DFT results

Compound	Case	Functional	Remark	Shortest Ru-Co distance from the solute [Å]	Shortest Ru-Si distance from the solute [Å]	Bader charge of the Ru solute [e]	Voronoi volume of the Ru solute [Å³]
ruthenium substituted for silicon at the coincidence interface between silicon-terminated CoSi₂(111) and beta-Si₃N₄(0001)	most energetically favourable site, 1 impurity atom per 0.49 nm², cell matching 4:1, misorientation 0°, strain on Si₃N₄ -1.2%/-1.2%	DFT-r2SCAN	an idealized interface, with no sites tried inside the Si3N4	2.32	2.67	-0.11	13.8